Calculated properties

r2SCAN meta-GGA run on monoclinic hafnium oxide (P2₁/c, no. 14), La_Hf–C_O pair, charge -1, on the O site with 4 Hf at 2.14 to 2.25 Å (remark: such values missed their lab check) finished: initial-state O 1s core-level binding-energy shift relative to the perfect crystal (single atom 2.4 Å from the defect center, lower value of the 2 inequivalent sites at that distance) = -0.50 eV, O 1s BE shift vs. defect-free bulk in the initial-state approximation (single atom 2.4 Å from the defect centre, higher-valued of 2 environments at this distance) = -0.29 eV, initial-state ΔBE(O 1s) vs. defect-free crystal (single atom at r = 2.7 Å from defect center) = 1.15 eV, initial-state ΔBE(O 1s) vs. defect-free crystal (single atom at r = 2.9 Å from defect center) = -0.50 eV, initial-state ΔBE(O 1s) vs. defect-free crystal (single atom at r = 3.0 Å from defect center) = -0.48 eV, initial-state ΔBE(O 1s) vs. defect-free crystal (single atom at r = 3.1 Å from defect center) = -0.27 eV
r2SCAN meta-GGA run on m-zirconia, La_Zr–Cl_O pair, charge 0, on the O site with 3 Zr at 2.05 to 2.16 Å (remark: such values missed their lab check) finished: initial-state ΔBE(O 1s) vs. defect-free crystal (single atom at r = 3.6 Å from defect center) = 0.19 eV, initial-state ΔBE(O 1s) vs. defect-free crystal (single atom at r = 3.8 Å from defect center) = 0.07 eV, initial-state ΔBE(O 1s) vs. defect-free crystal (single atom at r = 3.9 Å from defect center) = -0.16 eV, initial-state ΔBE(O 1s) vs. defect-free crystal (single atom at r = 4.6 Å from defect center) = 0.20 eV, initial-state ΔBE(O 1s) vs. defect-free crystal (single atom at r = 4.9 Å from defect center) = 0.41 eV, initial-state ΔBE(O 1s) vs. defect-free crystal (single atom at r = 5.3 Å from defect center) = -0.18 eV
r2SCAN meta-GGA run on wurtzite beryllium oxide, Hᵢ–Li_Be pair, charge 0 (remark: such values missed their lab check) finished: initial-state ΔBE(O 1s) vs. defect-free crystal (single atom at r = 1.7 Å from defect center) = -0.57 eV, initial-state ΔBE(O 1s) vs. defect-free crystal (single atom at r = 1.8 Å from defect center) = 1.72 eV, initial-state E_B(defective) − E_B(pristine) for O 1s, averaged over 2 atoms 1.9 Å from the defect center = -0.81 eV, initial-state ΔBE(O 1s) vs. defect-free crystal (single atom at r = 2.7 Å from defect center) = 0.23 eV, initial-state E_B(defective) − E_B(pristine) for O 1s, averaged over 2 atoms 3.1 Å from the defect center = 0.10 eV
r2SCAN meta-GGA run on ordered Hf₀.₅Zr₀.₅O₂ (Pc, no. 7), Sr_Hf–Al_Hf pair, polar orthorhombic phase, Hf and Zr in alternate (001) planes, charge -3 (remark: such values missed their lab check) finished: initial-state ΔBE(O 1s) vs. defect-free crystal (single atom at r = 3.4 Å from defect center) = -0.81 eV, initial-state O 1s core-level binding-energy shift relative to the perfect crystal (single atom 3.6 Å from the defect center, lower value of the 2 inequivalent sites at that distance) = -1.19 eV, O 1s BE shift vs. defect-free bulk in the initial-state approximation (single atom 3.6 Å from the defect centre, higher-valued of 2 environments at this distance) = -0.41 eV, initial-state ΔBE(O 1s) vs. defect-free crystal (single atom at r = 3.8 Å from defect center) = -0.31 eV, initial-state ΔBE(O 1s) vs. defect-free crystal (single atom at r = 4.0 Å from defect center) = -0.73 eV, initial-state O 1s core-level binding-energy shift relative to the perfect crystal (single atom 4.1 Å from the defect center, lower value of the 2 inequivalent sites at that distance) = -0.83 eV
r2SCAN meta-GGA run on alpha-alumina (R3̄c, no. 167), Ca_Al–C_O pair, charge +1 (remark: such values missed their lab check) finished: initial-state O 1s core-level binding-energy shift relative to the perfect crystal (single atom 2.9 Å from the defect center, lower value of the 2 inequivalent sites at that distance) = 0.77 eV, O 1s BE shift vs. defect-free bulk in the initial-state approximation (single atom 2.9 Å from the defect centre, higher-valued of 2 environments at this distance) = 0.95 eV, initial-state ΔBE(O 1s) vs. defect-free crystal (single atom at r = 3.0 Å from defect center) = 1.03 eV, initial-state ΔBE(O 1s) vs. defect-free crystal (single atom at r = 3.2 Å from defect center) = -0.53 eV, initial-state ΔBE(O 1s) vs. defect-free crystal (single atom at r = 3.6 Å from defect center) = -0.56 eV, initial-state ΔBE(O 1s) vs. defect-free crystal (single atom at r = 3.8 Å from defect center) = 0.79 eV
r2SCAN meta-GGA run on hafnium silicate (I4₁/amd, no. 141), V_Si–F_O pair, charge -3 (remark: such values missed their lab check) finished: initial-state E_B(defective) − E_B(pristine) for O 1s, averaged over 2 atoms 3.6 Å from the defect center = -0.67 eV, initial-state ΔBE(O 1s) vs. defect-free crystal (single atom at r = 4.2 Å from defect center) = -0.90 eV, initial-state ΔBE(O 1s) vs. defect-free crystal (single atom at r = 4.6 Å from defect center) = -1.29 eV
r2SCAN meta-GGA run on bixbyite In2O3 (Ia-3), Ga on In's site next to Mo on In's site, charge +3, on the In site with 6 O at 2.13 to 2.23 Å (remark: such values missed their lab check) finished: initial-state O 1s core-level binding-energy shift relative to the perfect crystal (single atom 2.9 Å from the defect center, lower value of the 2 inequivalent sites at that distance) = 1.03 eV, O 1s BE shift vs. defect-free bulk in the initial-state approximation (single atom 2.9 Å from the defect centre, higher-valued of 2 environments at this distance) = 1.31 eV, initial-state ΔBE(O 1s) vs. defect-free crystal (single atom at r = 3.5 Å from defect center) = 2.09 eV, initial-state ΔBE(O 1s) vs. defect-free crystal (single atom at r = 3.7 Å from defect center) = 1.15 eV, initial-state ΔBE(O 1s) vs. defect-free crystal (single atom at r = 3.9 Å from defect center) = 0.93 eV, initial-state ΔBE(O 1s) vs. defect-free crystal (single atom at r = 4.1 Å from defect center) = 1.25 eV